Calculated properties

r2SCAN meta-GGA gives an O atom (bonded to 1 In and 2 Ga; 3.86 Å from the defect) at an O vacancy (charge +2; the missing O was bonded to 1 In and 2 Ga; nearest metals Ga at 2.1 Å, In at 2.2 Å, Ga at 2.4 Å, Zn at 3.0 Å and Ga at 3.0 Å) in amorphous InGaZnO4 (cooled at 270 K/ps) (remark: not checked against measurements; a learned potential made the glass; includes a lasting rearrangement of the glass; without the cell's charged background, about 0.2 eV higher per unit of positive charge; with the core hole its sign may differ) an O 1s binding energy shift in the initial-state approximation, relative to the O mean in the pristine film of 0.20 eV and an O 1s binding energy shift in the initial-state approximation, relative to the same atom without the defect of 0.18 eV.